Simulation summary

Crystal & System & Theory & Remark & Result \\
\hline
InGaZnO$_4$ in a low-density amorphous state at 5.53 g/cm³ & Ga atom (bonded to 4 O; 3.25 Å from the defect) at interstitial H (charge -1; as H on metal; nearest metals In at 1.8 Å, In at 2.3 Å, Ga at 3.2 Å, Zn at 3.5 Å and Ga at 3.5 Å) & HSE06 on r2SCAN geometries & such values missed their lab check; a learned potential made the glass; usually not the lowest form at this charge & quadrupole coupling C_Q of ⁷¹Ga -12.8 MHz \\
amorphous Ga$_2$O$_3$ & Ga atom (bonded to 5 O; 3.43 Å from the defect) at an O vacancy (charge 0; the missing O was bonded to 3 Ga; nearest metals Ga at 1.3 Å, Ga at 1.8 Å, Ga at 1.9 Å, Ga at 3.2 Å and Ga at 3.4 Å) & HSE06 on r2SCAN geometries & such values missed their lab check; a learned potential made the glass; includes a lasting rearrangement of the glass & quadrupole coupling C_Q of ⁷¹Ga -16.0 MHz \\
amorphous phase of In-Ga-Zn-O with 4:1:1 cation stoichiometry & Ga atom (bonded to 4 O; to 5 O without the defect; 3.37 Å from the defect) at an O vacancy (charge +2; the missing O was bonded to 3 In and 1 Ga; nearest metals Ga at 1.6 Å, In at 2.1 Å, In at 2.5 Å, In at 2.8 Å and In at 3.3 Å) & r²SCAN & such values missed their lab check; a learned potential made the glass & quadrupole coupling C_Q of ⁷¹Ga 23.5 MHz; field-gradient asymmetry η 0.51 \\
amorphous Ga-Zn-O with Ga:Zn = 5:1 & Ga atom (with a share of the trapped electrons; neighbours O at 1.89, 1.90, 1.95 and 2.10 Å; nearest metal Ga at 2.38 Å; 1.45 Å from the defect) at an O vacancy holding one H (charge -1; as H on metal; the missing O was bonded to 2 Ga and 2 Zn; nearest metals Ga at 1.4 Å, Ga at 1.7 Å, Ga at 2.1 Å, Ga at 3.0 Å and Ga at 3.6 Å) & LAK on r2SCAN geometries & such values missed their lab check; a learned potential made the glass; metals trap two of the electrons, and in HSE06 such forms are almost never as stable as charge +1; the sign means little, as η is near 1 & quadrupole coupling C_Q of ⁷¹Ga -13.8 MHz; field-gradient asymmetry η 0.84 \\
amorphous phase of In-Ga-Zn-O with 2:2:1 cation stoichiometry & Ga atom (bonded to 4 O at 1.84 to 1.87 Å) (the lower in coupling of 2 such), defect-free, quenched sample 5 & HSE06 on r2SCAN geometries & such values missed their lab check; a learned potential made the glass & quadrupole coupling C_Q of ⁷¹Ga -10.5 MHz \\
amorphous In-Ga oxide (In:Ga = 2:1) & Ga atom (bonded to 5 O; 3.67 Å from the defect) at an O vacancy holding one H (charge +1; as H on metal; the missing O was bonded to 3 In and 1 Ga; nearest metals In at 2.1 Å, Ga at 2.1 Å, In at 2.4 Å, In at 2.6 Å and In at 3.3 Å) & r²SCAN & such values missed their lab check; a learned potential made the glass & quadrupole coupling C_Q of ⁷¹Ga -13.8 MHz; field-gradient asymmetry η 0.56 \\
amorphous In-Ga oxide (In:Ga = 1:5) & Ga atom (bonded to 4 O at 1.83 to 1.93 Å), defect-free, quenched sample 2 & HSE06 on r2SCAN geometries & such values missed their lab check; a learned potential made the glass & quadrupole coupling C_Q of ⁷¹Ga 14.1 MHz \\
amorphous phase of In-Ga-Zn-O with 1:3:2 cation stoichiometry & Ga atom (bonded to 4 O at 1.82 to 1.86 Å) (the 3rd highest in coupling of 3 such), defect-free, quenched sample 7 & r²SCAN & such values missed their lab check; a learned potential made the glass; the sign means little, as η is near 1 & quadrupole coupling C_Q of ⁷¹Ga -14.2 MHz; field-gradient asymmetry η 0.95 \\